Relaxed structures from a DFT study of W on Si's site at the 90° Shockley partial in Si (Fd-3m)

They can include metastable forms and reference structures, such as a clean host or a free molecule. Learned potentials proposed many of the starting structures, and made any amorphous part.

The defect in the dipole's cell (Si575W), relaxed in r2SCAN:
576
Lattice="18.8602 -18.9094 0.0129 21.0645 18.9094 -0.0214 0 0 15.3992" pbc="T T T"
Si 19.63 -16.147 0.014
Si 21.818 -15.346 0.016
Si 21.729 -12.99 0.01
Si 17.276 -12.207 0.006
Si 23.914 -12.163 0.01
Si 17.256 -9.842 0.005
Si 23.89 -9.822 0.007
Si 19.484 -9.052 0.006
Si 19.524 -6.692 0.007
Si 26.111 -6.711 0.001
Si 28.32 -5.965 0.033
Si 8.258 -5.881 0.003
Si 15.068 -5.902 0.001
Si 21.754 -5.897 0.006
Si 28.349 -3.63 0.03
Si 34.809 -3.639 0.019
Si 15.171 -3.535 0.002
Si 21.872 -3.539 0.006
Si 3.676 -2.751 0.018
Si 17.447 -2.76 0.004
Si 24.11 -2.744 0
Si 17.743 -0.41 0.013
Si 1.08 0.4 0.034
Si 19.982 0.397 -0.003
Si 20.256 2.748 0.004
Si 7.334 2.793 -0.001
Si 13.741 2.892 0.016
Si 22.503 3.548 0.002
Si 15.951 3.599 0.007
Si 16.014 5.933 0.012
Si 22.612 5.907 0
Si 18.224 6.707 0.003
Si 24.854 6.687 -0.001
Si 11.638 9.062 -0.007
Si 18.247 9.053 0.008
Si 24.887 9.053 -0.003
Si 13.851 9.802 0.036
Si 27.122 9.838 0.004
Si 20.453 9.851 -0.002
Si 20.42 12.206 -0.001
Si 27.1 12.212 -0.005
Si 16.027 12.936 0.001
Si 22.627 13.001 -0.007
Si 22.532 15.359 -0.006
Si 18.105 16.138 -0.002
Si 3.345 -0.393 0.082
Si 7.628 0.43 0.07
Si 13.841 12.135 0.084
Si 30.571 -2.986 0.203
Si 13.35 0.61 0.263
Si 31.322 -0.628 0.618
Si 11.135 0.616 1.254
Si 11.721 -3.428 1.802
Si 33.415 -0.575 1.763
Si 10.573 2.866 1.758
Si 16.298 -16.149 1.925
Si 18.503 -15.346 1.934
Si 18.41 -12.989 1.93
Si 25.019 -12.955 1.921
Si 13.886 -12.265 1.924
Si 20.619 -12.198 1.932
Si 13.887 -9.871 1.919
Si 20.592 -9.842 1.93
Si 27.184 -9.815 1.908
Si 9.428 -9.051 1.926
Si 16.128 -9.066 1.932
Si 29.405 -9.093 1.931
Si 22.8 -9.042 1.934
Si 29.404 -6.771 1.944
Si 16.168 -6.689 1.936
Si 22.833 -6.691 1.933
Si 9.434 -6.642 1.92
Si 18.418 -5.908 1.934
Si 25.048 -5.91 1.93
Si 11.686 -5.829 1.861
Si 25.144 -3.558 1.934
Si 4.832 -3.527 1.945
Si 18.529 -3.545 1.938
Si 20.783 -2.75 1.93
Si 14.06 -2.705 1.906
Si 21.043 -0.397 1.922
Si 27.635 -0.439 1.895
Si 23.308 0.398 1.883
Si 37.705 0.402 1.924
Si 30.383 2.577 1.949
Si 16.965 2.748 1.935
Si 23.605 2.748 1.92
Si 4.069 2.766 1.931
Si 32.718 3.359 1.907
Si 19.19 3.544 1.932
Si 25.89 3.509 1.92
Si 6.221 3.611 1.903
Si 12.707 3.728 1.92
Si 32.71 5.78 1.9
Si 19.295 5.899 1.928
Si 25.976 5.879 1.916
Si 12.73 6.035 1.931
Si 28.247 6.609 1.922
Si 14.947 6.728 1.938
Si 21.517 6.7 1.924
Si 8.338 6.771 1.862
Si 28.265 9.017 1.915
Si 21.553 9.06 1.924
Si 17.152 9.842 1.933
Si 23.776 9.853 1.919
Si 17.119 12.184 1.938
Si 23.753 12.218 1.92
Si 19.308 12.992 1.926
Si 25.976 13.017 1.918
Si 19.209 15.343 1.924
Si 21.394 16.149 1.918
Si 21.078 18.507 1.932
Si 31.594 -5.993 2.026
Si 33.779 -2.877 1.963
Si 27.361 -2.792 1.965
Si 7.057 -2.702 1.952
Si 14.532 -0.376 2.009
Si 4.478 0.42 2
Si 16.751 0.395 1.962
Si 14.956 9.054 1.957
Si 6.79 -0.336 2.105
Si 31.608 -3.656 2.157
Si 29.876 0.234 2.276
Si 11.234 -0.343 3.461
Si 10.66 -2.65 3.749
Si 9.463 3.685 3.693
Si 15.059 -13.009 3.847
Si 10.544 -9.878 3.847
Si 26.086 -9.067 3.841
Si 12.773 -9.036 3.836
Si 12.793 -6.635 3.817
Si 8.309 -3.387 3.849
Si 24.311 -0.402 3.829
Si 36.592 -0.411 3.819
Si 26.535 0.363 3.786
Si 34.299 0.352 3.753
Si 33.982 2.71 3.821
Si 13.681 2.78 3.826
Si 22.513 3.546 3.845
Si 36.204 3.535 3.827
Si 22.622 5.909 3.843
Si 9.445 6.01 3.764
Si 31.603 6.623 3.832
Si 24.867 6.696 3.836
Si 24.905 9.07 3.838
Si 20.443 9.841 3.848
Si 27.147 9.862 3.83
Si 20.414 12.196 3.848
Si 27.144 12.256 3.833
Si 22.618 12.993 3.842
Si 22.519 15.349 3.84
Si 19.633 -16.142 3.862
Si 21.821 -15.34 3.865
Si 21.726 -12.989 3.858
Si 17.282 -12.212 3.855
Si 23.919 -12.192 3.855
Si 17.26 -9.847 3.853
Si 23.886 -9.849 3.855
Si 19.485 -9.059 3.855
Si 19.523 -6.699 3.856
Si 26.093 -6.74 3.854
Si 28.308 -6.037 3.864
Si 15.056 -5.873 3.859
Si 21.748 -5.902 3.858
Si 8.322 -5.803 3.853
Si 28.337 -3.73 3.875
Si 34.83 -3.619 3.907
Si 15.134 -3.495 3.867
Si 21.858 -3.547 3.855
Si 3.653 -2.756 3.859
Si 24.085 -2.755 3.856
Si 17.43 -2.746 3.866
Si 3.332 -0.397 3.869
Si 17.727 -0.397 3.925
Si 1.1 0.41 3.85
Si 13.432 0.422 3.901
Si 19.996 0.396 3.881
Si 20.266 2.748 3.855
Si 26.982 2.695 3.86
Si 7.289 2.895 3.855
Si 29.328 3.381 3.913
Si 15.899 3.543 3.855
Si 29.355 5.795 3.873
Si 15.993 5.893 3.857
Si 18.205 6.683 3.851
Si 11.638 6.772 3.853
Si 18.238 9.033 3.851
Si 11.636 9.092 3.862
Si 13.853 9.818 3.88
Si 13.842 12.145 3.914
Si 16.024 12.95 3.873
Si 18.116 16.148 3.855
Si 30.468 -2.871 4.081
Si 7.701 0.606 4.121
Si 29.926 -0.615 4.55
Si 9.905 0.608 5.12
Si 27.711 -0.601 5.547
Si 10.44 2.852 5.626
Si 11.713 -3.435 5.734
Si 37.715 0.401 5.728
Si 8.351 6.75 5.714
Si 16.294 -16.152 5.783
Si 18.501 -15.353 5.789
Si 18.408 -12.994 5.785
Si 25.016 -12.941 5.795
Si 13.935 -12.207 5.773
Si 20.617 -12.204 5.785
Si 13.912 -9.831 5.762
Si 20.586 -9.848 5.784
Si 27.191 -9.826 5.762
Si 22.794 -9.055 5.78
Si 29.397 -9.063 5.797
Si 9.427 -9.046 5.772
Si 16.149 -9.047 5.776
Si 16.183 -6.68 5.775
Si 22.821 -6.708 5.784
Si 29.4 -6.74 5.81
Si 9.433 -6.644 5.775
Si 18.429 -5.904 5.781
Si 25.032 -5.936 5.78
Si 11.682 -5.832 5.756
Si 25.103 -3.6 5.788
Si 4.813 -3.542 5.774
Si 18.542 -3.546 5.781
Si 27.313 -2.885 5.781
Si 33.71 -2.794 5.804
Si 7.025 -2.705 5.766
Si 14.023 -2.698 5.815
Si 20.793 -2.748 5.784
Si 21.079 -0.399 5.795
Si 33.414 -0.431 5.761
Si 4.316 0.412 5.822
Si 16.595 0.401 5.849
Si 23.322 0.405 5.78
Si 16.951 2.742 5.782
Si 30.629 2.672 5.849
Si 4.069 2.776 5.78
Si 23.598 2.757 5.773
Si 19.182 3.537 5.775
Si 25.87 3.532 5.763
Si 32.851 3.507 5.772
Si 6.227 3.633 5.798
Si 12.653 3.582 5.753
Si 12.699 5.927 5.762
Si 19.291 5.896 5.775
Si 25.967 5.899 5.763
Si 32.777 5.881 5.759
Si 14.914 6.683 5.778
Si 21.515 6.694 5.767
Si 28.224 6.668 5.761
Si 14.941 9.02 5.79
Si 21.551 9.054 5.77
Si 28.254 9.055 5.758
Si 17.146 9.808 5.777
Si 23.773 9.846 5.763
Si 17.13 12.149 5.778
Si 23.746 12.209 5.764
Si 19.311 12.987 5.773
Si 25.967 13.006 5.754
Si 19.228 15.344 5.774
Si 21.41 16.151 5.77
Si 21.114 18.515 5.755
Si 31.604 -5.998 5.852
Si 6.525 -0.37 5.881
Si 14.27 -0.337 5.947
Si 31.584 -3.672 5.954
Si 31.225 0.368 6.225
Si 9.813 -0.372 7.306
Si 10.41 -2.68 7.591
Si 26.805 0.35 7.572
Si 34.514 0.367 7.646
Si 9.459 3.676 7.585
Si 9.436 5.999 7.641
Si 19.633 -16.146 7.718
Si 21.821 -15.344 7.718
Si 15.065 -12.995 7.706
Si 21.732 -12.986 7.712
Si 17.287 -12.2 7.711
Si 23.918 -12.156 7.711
Si 10.547 -9.856 7.702
Si 17.261 -9.834 7.708
Si 23.898 -9.814 7.708
Si 12.784 -9.048 7.688
Si 19.488 -9.048 7.709
Si 26.105 -9.031 7.687
Si 12.817 -6.663 7.668
Si 19.526 -6.687 7.711
Si 26.132 -6.689 7.705
Si 8.259 -5.879 7.699
Si 15.074 -5.894 7.702
Si 21.755 -5.894 7.711
Si 28.345 -5.921 7.729
Si 28.403 -3.574 7.745
Si 34.832 -3.642 7.686
Si 8.186 -3.506 7.693
Si 15.175 -3.528 7.703
Si 21.869 -3.535 7.714
Si 3.675 -2.753 7.721
Si 17.452 -2.756 7.707
Si 24.106 -2.741 7.712
Si 17.753 -0.408 7.717
Si 24.479 -0.399 7.654
Si 36.726 -0.41 7.677
Si 1.086 0.401 7.74
Si 19.995 0.397 7.703
Si 20.256 2.748 7.701
Si 27.019 2.715 7.652
Si 34.005 2.706 7.707
Si 7.333 2.793 7.699
Si 13.74 2.891 7.714
Si 22.5 3.548 7.694
Si 29.318 3.475 7.678
Si 36.216 3.548 7.699
Si 15.951 3.597 7.703
Si 16.015 5.93 7.703
Si 22.61 5.908 7.694
Si 29.35 5.863 7.678
Si 11.64 6.74 7.683
Si 18.223 6.707 7.702
Si 24.85 6.691 7.686
Si 31.605 6.654 7.679
Si 11.641 9.063 7.693
Si 18.248 9.052 7.706
Si 24.886 9.058 7.689
Si 13.856 9.797 7.715
Si 20.454 9.851 7.697
Si 27.116 9.855 7.677
Si 13.849 12.122 7.735
Si 20.421 12.207 7.699
Si 27.097 12.223 7.681
Si 16.031 12.933 7.691
Si 22.628 13.001 7.694
Si 22.53 15.359 7.701
Si 18.118 16.135 7.695
Si 3.35 -0.393 7.784
Si 7.629 0.43 7.769
Si 30.612 -2.838 7.927
Si 13.349 0.609 7.962
Si 31.133 -0.577 8.46
Si 11.134 0.614 8.952
Si 33.345 -0.622 9.408
Si 11.723 -3.422 9.502
Si 10.573 2.864 9.457
Si 16.309 -16.151 9.641
Si 18.512 -15.344 9.643
Si 18.414 -12.987 9.635
Si 25.019 -12.955 9.622
Si 13.891 -12.249 9.627
Si 20.623 -12.194 9.635
Si 13.892 -9.858 9.621
Si 20.597 -9.837 9.632
Si 27.183 -9.816 9.608
Si 16.132 -9.059 9.634
Si 29.399 -9.093 9.629
Si 9.428 -9.032 9.627
Si 22.807 -9.032 9.634
Si 29.402 -6.771 9.637
Si 16.172 -6.683 9.638
Si 22.844 -6.681 9.635
Si 9.435 -6.629 9.621
Si 18.421 -5.903 9.637
Si 25.06 -5.89 9.629
Si 11.688 -5.82 9.563
Si 4.832 -3.53 9.646
Si 18.532 -3.54 9.643
Si 25.166 -3.537 9.64
Si 33.772 -2.913 9.624
Si 14.061 -2.701 9.607
Si 20.787 -2.745 9.637
Si 21.073 -0.395 9.624
Si 27.657 -0.389 9.63
Si 23.354 0.399 9.584
Si 37.702 0.398 9.63
Si 4.071 2.765 9.632
Si 16.965 2.752 9.634
Si 23.608 2.753 9.606
Si 32.716 3.399 9.61
Si 19.19 3.545 9.63
Si 25.886 3.517 9.588
Si 6.222 3.611 9.604
Si 12.707 3.725 9.619
Si 32.716 5.812 9.604
Si 19.295 5.9 9.627
Si 25.972 5.893 9.599
Si 12.731 6.031 9.628
Si 14.95 6.719 9.63
Si 21.517 6.7 9.621
Si 28.217 6.701 9.59
Si 8.337 6.77 9.562
Si 14.961 9.041 9.636
Si 21.553 9.06 9.623
Si 28.249 9.079 9.598
Si 17.153 9.841 9.631
Si 23.776 9.853 9.617
Si 17.119 12.185 9.633
Si 23.753 12.217 9.62
Si 19.308 12.99 9.627
Si 25.977 13.014 9.617
Si 19.194 15.34 9.636
Si 21.384 16.146 9.627
Si 21.077 18.506 9.633
Si 31.613 -6.075 9.689
Si 7.057 -2.704 9.652
Si 27.384 -2.747 9.663
Si 14.533 -0.373 9.708
Si 4.481 0.419 9.701
Si 16.752 0.398 9.661
Si 30.35 2.732 9.662
Si 31.636 -3.77 9.801
Si 6.793 -0.337 9.805
Si 29.821 0.454 10.123
Si 11.234 -0.342 11.161
Si 34.234 0.3 11.429
Si 9.463 3.68 11.392
Si 15.047 -13.023 11.549
Si 12.773 -9.028 11.537
Si 26.103 -9.039 11.539
Si 12.794 -6.629 11.519
Si 28.341 -5.956 11.549
Si 10.66 -2.648 11.45
Si 36.559 -0.419 11.507
Si 1.104 0.41 11.548
Si 26.587 0.399 11.537
Si 33.952 2.674 11.515
Si 13.682 2.781 11.526
Si 26.962 2.754 11.542
Si 22.516 3.546 11.538
Si 36.18 3.519 11.529
Si 29.237 3.609 11.546
Si 22.622 5.91 11.541
Si 29.312 5.95 11.536
Si 9.443 6.003 11.461
Si 31.594 6.647 11.531
Si 24.866 6.696 11.532
Si 11.637 6.763 11.55
Si 24.904 9.07 11.537
Si 20.443 9.839 11.549
Si 27.144 9.871 11.54
Si 20.412 12.195 11.55
Si 27.143 12.261 11.539
Si 22.618 12.989 11.544
Si 22.516 15.345 11.543
Si 19.642 -16.14 11.566
Si 21.828 -15.334 11.567
Si 21.734 -12.981 11.559
Si 17.273 -12.218 11.557
Si 23.927 -12.179 11.555
Si 10.547 -9.862 11.55
Si 17.257 -9.852 11.554
Si 23.901 -9.83 11.554
Si 19.485 -9.058 11.556
Si 19.528 -6.697 11.557
Si 26.127 -6.699 11.55
Si 15.056 -5.869 11.56
Si 21.754 -5.894 11.558
Si 8.321 -5.801 11.557
Si 28.443 -3.619 11.558
Si 34.776 -3.619 11.605
Si 15.133 -3.493 11.568
Si 21.871 -3.539 11.558
Si 8.31 -3.386 11.55
Si 3.653 -2.762 11.561
Si 17.428 -2.743 11.567
Si 24.101 -2.738 11.559
Si 3.334 -0.402 11.568
Si 17.729 -0.394 11.621
Si 24.35 -0.387 11.551
Si 13.432 0.423 11.6
Si 20.001 0.398 11.574
Si 20.269 2.75 11.552
Si 7.289 2.892 11.554
Si 15.9 3.547 11.556
Si 15.992 5.898 11.559
Si 18.206 6.685 11.551
Si 18.237 9.035 11.552
Si 11.633 9.081 11.555
Si 13.862 9.769 11.571
Si 13.864 12.083 11.573
Si 16.021 12.949 11.572
Si 18.078 16.142 11.565
Si 30.622 -2.8 11.683
Si 7.702 0.603 11.822
Si 30.053 0.36 12.579
Si 9.906 0.607 12.822
Si 10.441 2.851 13.326
Si 11.712 -3.435 13.435
Si 27.823 -0.453 13.356
Si 37.704 0.398 13.411
Si 30.388 2.627 13.351
Si 32.719 3.373 13.44
Si 32.717 5.791 13.45
Si 8.347 6.739 13.411
Si 21.106 18.514 13.446
Si 16.288 -16.154 13.476
Si 18.497 -15.353 13.486
Si 18.408 -12.993 13.483
Si 25.013 -12.946 13.493
Si 13.887 -12.258 13.468
Si 20.619 -12.198 13.484
Si 13.889 -9.866 13.459
Si 20.594 -9.84 13.482
Si 27.179 -9.84 13.457
Si 16.131 -9.068 13.475
Si 29.384 -9.09 13.489
Si 9.425 -9.046 13.478
Si 22.806 -9.037 13.478
Si 29.349 -6.769 13.495
Si 16.174 -6.695 13.474
Si 22.845 -6.684 13.48
Si 9.432 -6.645 13.478
Si 31.589 -6.189 13.526
Si 18.422 -5.912 13.479
Si 25.062 -5.892 13.474
Si 11.681 -5.832 13.457
Si 18.538 -3.551 13.479
Si 4.815 -3.546 13.478
Si 25.174 -3.541 13.477
Si 20.79 -2.75 13.481
Si 27.405 -2.782 13.463
Si 33.668 -2.819 13.543
Si 7.026 -2.706 13.467
Si 14.021 -2.697 13.516
Si 33.366 -0.455 13.478
Si 21.07 -0.399 13.491
Si 4.315 0.41 13.521
Si 16.592 0.404 13.545
Si 23.308 0.41 13.478
Si 16.953 2.746 13.484
Si 4.071 2.773 13.48
Si 23.59 2.761 13.474
Si 19.186 3.538 13.475
Si 25.857 3.544 13.467
Si 6.228 3.629 13.497
Si 12.655 3.581 13.454
Si 12.699 5.926 13.462
Si 19.293 5.897 13.475
Si 25.96 5.908 13.468
Si 14.915 6.684 13.486
Si 21.518 6.692 13.469
Si 28.214 6.683 13.488
Si 14.941 9.022 13.505
Si 21.552 9.052 13.471
Si 28.249 9.064 13.478
Si 17.145 9.812 13.479
Si 23.776 9.841 13.466
Si 17.122 12.153 13.481
Si 23.747 12.205 13.466
Si 19.305 12.988 13.475
Si 25.968 13 13.464
Si 19.211 15.344 13.475
Si 21.399 16.15 13.468
Si 31.615 -3.911 13.648
Si 6.524 -0.372 13.582
Si 14.268 -0.336 13.645
W 31.224 -1.485 13.697
Si 9.813 -0.373 15.008
Si 10.409 -2.681 15.292
Si 26.729 0.364 15.299
Si 34.522 0.355 15.345
Si 9.459 3.676 15.285
Si 9.435 5.999 15.34
Si 15.052 -13.009 15.396
Si 10.541 -9.885 15.399
Si 12.775 -9.066 15.386
Si 26.096 -9.048 15.384
Si 12.812 -6.676 15.366
Si 8.185 -3.508 15.394
Si 24.432 -0.399 15.363
Si 36.732 -0.408 15.364
Si 26.976 2.713 15.374
Si 33.969 2.678 15.376
Si 29.294 3.366 15.361
Si 36.184 3.536 15.379
Si 29.351 5.785 15.378
Si 31.59 6.613 15.376
Si 11.64 6.739 15.382
